| compound | symmetry | system | method | calculated widest gap near the Fermi level [eV] | calculated gap between filled and empty levels [eV] |
|---|---|---|---|---|---|
| Mg2Cd2ZnHgTe6 | C2 | cadmium-site indium (In_Cd) (site 2 of 2), x_In = 16.7% | DFT (r2SCAN) | 1.185 | 0.000 |
| Sn2SSe | Pmn21 | sulfur-site chlorine (Cl_S), on 1 of 8 sublattice sites | DFT (LDA) | 0.373 | 0.000 |
| Zn2SSe | R3m | neutral Se vacancy, 28-atom cell | GLLB-SC | 3.490 | 3.490 |
| In4Ga2P3As3 | Cm | - | DFT (r2SCAN) | 0.635 | 0.635 |